Simulation summary

| Compound | Space group | Case | Method | Remark | Result |
|---|---|---|---|---|---|
| rhombohedral HgZn5Te6 | R3, rhombohedral | neutral tellurium vacancy (V_Te) (site 1 of 4), relative to the pure elements, supercell of 24 atoms | r2SCAN+D3(BJ) | - | defect formation energy 1.96 eV |
| tetragonal Co3Pd | I4/mmm, tetragonal | - | PET-OMat-S (machine-learned potential) | - | bulk modulus 158 GPa |
| monoclinic CuSi2P3 | Cm, monoclinic | - | SOGGA | - | volume 17.5 Å³ per atom |
| Zn3CuO4 | Pm-3m | - | PBEsol | - | density of states within about 0.4 eV of the Fermi level 0.188 states/eV per atom; shear modulus (Hill average) 63.99 GPa; Young's modulus (Hill average) 172.8 GPa; Poisson's ratio (Hill average) 0.350; longitudinal speed of sound in a polycrystal 6.298 km/s; transverse speed of sound in a polycrystal 3.024 km/s |
| monoclinic TaNb6Ru7 | C2/m, monoclinic | - | r2SCAN | - | shortest distance between two atoms 2.522 Å |
| (110)-oriented tetragonal Y4IrAg3 surface | P4/mmm, tetragonal | 7.4 Å slab | r2SCAN | - | surface energy 1.09 J/m² |
| tetragonal TaWGe2Si2 | P4/mmm, tetragonal | - | v2-sregTM | - | density of states within about 0.4 eV of the Fermi level 0.241 states/eV per atom |
| rhombohedral BaNi4O8 | R-3m, rhombohedral | bromine incorporated on the nickel sublattice (Br_Ni) (site 2 of 2), 1-in-8 replacement | r2SCAN | - | density of states within about 0.4 eV of the Fermi level 0.379 states/eV per atom; spin polarisation near the Fermi level 35.28 %; net spin moment of the cell 5.21 μB; largest spin moment on one atom 1.661 μB |
| cubic Li3MnPt4Sn4 | P-43m, cubic | - | r2SCAN | not the ground state | bulk modulus 92 GPa |
| monoclinic In6P4AsSb | C2, monoclinic | neutral phosphorus vacancy (V_P) (site 1 of 4), relative to the pure elements, supercell of 36 atoms | LDA | doubtful: it includes the strain energy of another functional's geometry | defect formation energy 2.60 eV |
| rhombohedral RbNa2AcI6 | R3, rhombohedral | - | r2SCAN | - | lattice constant a 8.363 Å; lattice constant c 22.69 Å |
| cubic Sr2MoAlO6 | Fm-3m, cubic | neutral strontium vacancy (V_Sr), relative to the pure elements, supercell of 40 atoms | PBEsol | - | defect formation energy 4.10 eV |